DyBi2O4Cl in P4/mmm, tetragonal was studied in r2SCAN, where its mean phonon frequency (Dy) equals 130 cm-1, its mean phonon frequency (Bi) equals 116 cm-1, its mean phonon frequency (O) equals 399 cm-1 and its mean phonon frequency (Cl) equals 117 cm-1.

Within r2SCAN, ε-magnesium phosphate hydroxide is found to have a rms displacement along one axis at 298 K (Mg) of 0.077 Å, a rms displacement along one axis at 298 K (H) of 0.168 Å, a rms displacement along one axis at 298 K (P) of 0.065 Å and a rms displacement along one axis at 298 K (O) of 0.091 Å.

CdBeTe2 in I-42d was studied in r2SCAN and r2SCAN+rVV10, where its largest Pockels coefficient equals 3.19 pm/V, its largest n3r equals 65.0 pm/V and its largest n3r over the permittivity along the field equals 6.70 pm/V.

BaSm2S4 in Pnma, orthorhombic (at a temperature of 600 K) was studied in r2SCAN+rVV10, where its lattice thermal conductivity equals 1.5 W/(m K), its isotopically pure lattice thermal conductivity equals 1.5 W/(m K), its lattice thermal conductivity in 100 nm grains equals 1.2 W/(m K), its lattice thermal diffusivity equals 0.94 mm²/s, its isochoric heat capacity equals 1.54 MJ/(m³ K) and its heat capacity weighted anharmonic linewidth percent of frequency equals 4.2.

LaY3Se6 in P2_1/m, monoclinic (at a temperature of 600 K) was studied in r2SCAN+rVV10, where its lattice thermal conductivity within one 100 nm grain (a) equals 0.91 W/(m K), its lattice thermal conductivity within one 100 nm grain (b) equals 1.6 W/(m K) and its lattice thermal conductivity within one 100 nm grain (c) equals 1.1 W/(m K).

Within r2SCAN, CuZnCr4S8 in F-43m, cubic (at a temperature of 600 K) is found to have a frequency below which heat is carried in 100 nm grains (50%) of 72 cm-1 and a frequency below which heat is carried in 100 nm grains (90%) of 165 cm-1.

Within r2SCAN + spin-orbit coupling, electrons in LiBiO2 in Ibam, orthorhombic is found to have a Seebeck coefficient at 600 K (doping 1e+18 per cm³) of -637 μV/K, a Seebeck coefficient at 600 K (doping 1e+19 per cm³) of -439 μV/K, a Seebeck coefficient at 600 K (doping 1e+20 per cm³) of -243 μV/K and a Seebeck coefficient at 600 K (doping 1e+21 per cm³) of -72 μV/K.

Electrons in CaSn(AsO4)2 in C2/m, monoclinic was studied in r2SCAN + spin-orbit coupling, where its Seebeck coefficient at 600 K (doping 1e+18 per cm³) equals -487 μV/K, its Seebeck coefficient at 600 K (doping 1e+19 per cm³) equals -292 μV/K and its Seebeck coefficient at 600 K (doping 1e+20 per cm³) equals -120 μV/K.

Ba2InAlTe5 in Cmc21 was studied in r2SCAN+rVV10, where its highest phonon frequency equals 349 cm-1, its mean phonon frequency equals 109 cm-1, its Debye temperature of the mean phonon frequency equals 210 K, its widest phonon gap equals 91 cm-1, its zero point energy equals 20.4 meV/atom and its isochoric specific heat at 298 K equals 0.206 J/(g K).

Within r2SCAN+rVV10, Rb2CeSc2S6 in C2/m, monoclinic (at a temperature of 300 K) is found to have a lattice thermal conductivity within one 100 nm grain (a) of 1.9 W/(m K), a lattice thermal conductivity within one 100 nm grain (b) of 1.9 W/(m K) and a lattice thermal conductivity within one 100 nm grain (c) of 1.1 W/(m K).

Holes in monoclinic arsenic(III) telluride was studied in r2SCAN + spin-orbit coupling (remark: The undoped crystal's own electrons and holes change the coefficient by 10 μV/K or more up to 10¹⁹ per cm³ at 600 K and up to 10²⁰ at 900 K, and the second set's often at heavier doping and lower temperature too. Those values, of which some even have their sign reversed, hang on the gap, and on giving electrons and holes the same relaxation time. r2SCAN usually makes a gap too narrow. HSE06 gives these bands a gap of 0.58 eV), where its Seebeck coefficient at 600 K (doping 1e+18 per cm³) equals 110 μV/K, its Seebeck coefficient at 600 K (doping 1e+19 per cm³) equals 376 μV/K, its Seebeck coefficient at 600 K (doping 1e+20 per cm³) equals 218 μV/K and its Seebeck coefficient at 600 K (doping 1e+21 per cm³) equals 89 μV/K.

Within r2SCAN, MgGa2SiAs4 in I-42m is found to have an isochoric specific heat at 298 K of 0.368 J/(g K).

Mn4P6ON12 in I-43m, cubic was studied in r2SCAN and HSE06, where its static dielectric constant equals 8.5.

The Ag 3d5/2 core level of Ag2SiS3 in P2_1/c, monoclinic was studied in HSE06, where its binding energy from the valence band top equals 365.07 eV.

RbVP2S7 in C2 (at 600 K) was studied in r2SCAN+rVV10, where its lattice thermal conductivity (a) equals 0.84 W/(m K), its lattice thermal conductivity (b) equals 0.49 W/(m K) and its lattice thermal conductivity (c) equals 0.29 W/(m K).

Within r2SCAN, Sn3(P2O7)2 in P2_1/c, monoclinic is found to have an energy above hull of 34 meV/atom, a cohesive energy of 5.12 eV/atom, a density of 3.85 g/cm³ and a formation energy with spin-orbit coupling of -2.107 eV/atom.

Within r2SCAN+U, AgZnNi2F8 in C2/m, monoclinic (at a temperature of 300 K) is found to have a lattice thermal conductivity within one 100 nm grain (a) of 3.7 W/(m K), a lattice thermal conductivity within one 100 nm grain (b) of 3.4 W/(m K) and a lattice thermal conductivity within one 100 nm grain (c) of 4.3 W/(m K).

Electrons in HfSnO4 in I4_1md, tetragonal was studied in r2SCAN + spin-orbit coupling, where its highest power factor over relaxation time (300 K) equals 2.5 ×10¹⁰ W/(m K² s), its highest power factor over relaxation time (600 K) equals 6.8 ×10¹⁰ W/(m K² s) and its highest power factor over relaxation time (900 K) equals 12 ×10¹⁰ W/(m K² s).

Within r2SCAN, Sr2Ge (distrontium germanide) in Fm-3m, cubic (at a temperature of 300 K) is found to have a median free path (heat carriers) of 24 nm, a median speed (heat carriers) of 2.5 km/s and a median lifetime (heat carriers) of 9.4 ps.

Within r2SCAN, CoAuS2 in R-3m, rhombohedral is found to have an electronic permittivity of 13.6, an ionic permittivity of 0.14, a refractive index of 3.69, a birefringence of 0.053, a reflectance below the gap of 0.329 and an electronic polarisability of 13.0 Å³ per formula unit.

Within r2SCAN + spin-orbit coupling, electrons in SrCuScS3 in Cmcm (remark: The undoped crystal's own electrons and holes change the coefficient by 10 μV/K or more up to 10¹⁸ per cm³ at 900 K, and the second set's often at heavier doping and lower temperature too. Those values hang on the gap, and on giving electrons and holes the same relaxation time. r2SCAN usually makes a gap too narrow. HSE06 gives these bands a gap of 1.88 eV) is found to have a highest power factor over relaxation time (300 K) of 4.4 ×10¹⁰ W/(m K² s), a highest power factor over relaxation time (600 K) of 13 ×10¹⁰ W/(m K² s) and a highest power factor over relaxation time (900 K) of 25 ×10¹⁰ W/(m K² s).

Within r2SCAN+U and PBEsol+U, BiNiRhO6 in P4_2nm, tetragonal is found to have an electronic permittivity of 16.8, an ionic permittivity of 16.4, a refractive index of 4.09, a birefringence of 0.070, a reflectance below the gap of 0.369 and an electronic polarisability of 20.7 Å³ per formula unit.

Within r2SCAN, tetragonal dizinc titanate is found to have a mean linear thermal expansion (1000 K) of 10.6 ppm/K and a mean linear thermal expansion (1300 K) of 10.7 ppm/K.

MoP (molybdenum monophosphide) in I4_1md, tetragonal was studied in r2SCAN, where its highest phonon energy equals 54 meV.